Calculated properties

When BaCu2 (P6/mmm) is calculated with r2SCAN with the coupling to phonons, the r2SCAN Sommerfeld coefficient is 3.61 mJ/(mol K²).
When RhCuBe2 (Fm-3m) is calculated with r2SCAN with the coupling to phonons, the r2SCAN Sommerfeld coefficient is 3.99 mJ/(mol K²).
We ran r2SCAN with the coupling to phonons on TlCu4Se3 (P4/mmm) and found that its r2SCAN Sommerfeld coefficient is 8.77 mJ/(mol K²).
We ran r2SCAN with the coupling to phonons on La3Mg2In (P-3m1) and found that its r2SCAN Sommerfeld coefficient is 25.03 mJ/(mol K²).